Simulation summary

- K₃In₂I₅ (C2/m): PBEsol lowest zone-center optical phonon frequency (negative if imaginary) 31.30 1/cm
- Li₂Ta₂SeS₃ (P3m1): r2SCAN low-frequency dielectric constant 14.3
- LiSr₂AgO₄ (P4/mmm): PBEsol volume 13.6 Å³ per atom
- Mg3ZnSeTe3 (Pm): HSE06 computed band gap E_g 2.36 eV
- Mg₂LaZn₃ (P6/mmm): PET-OMat-S (machine-learned potential) G_H 32.32 GPa, VRH-averaged elastic modulus E 80.59 GPa, C11 90.23 GPa, C12 34.88 GPa, C13 31.16 GPa, C33 103.0 GPa
- V₄Au₂CN (P-3m1): HSE06 formation energy from the elements -0.58 eV per atom
- TiMoSSe₃ (P3m1): PBEsol density of electronic states g(E) within roughly 0.2 eV on either side of the Fermi level 0.322 states/eV per atom
- TaPd (P4/mmm): HSE06 volume 16.0 Å³ per atom